Computed values

HISS predicts that NiMo$_{5}$Nb$_{6}$ (Immm) has a density of states within about 0.4 eV of the Fermi level of 0.480 states/eV per atom.

PET-OMAD-S (machine-learned potential) predicts that SnCd$_{3}$Pb$_{2}$S$_{6}$ (P3m1) has a bulk modulus of 65 GPa.

HSE06 predicts that NiAs-type titanium monotelluride (P6$_{3}$/mmc) (at 1.5 GPa) has a computed band gap of 0.00 eV.

HSE06 predicts that AgRuF$_{6}$ (R$\bar{3}$) (uniaxial strain ∥ [0001]: +1.2%) (remark: doubtful) has an electron effective mass of 4.20 m_e.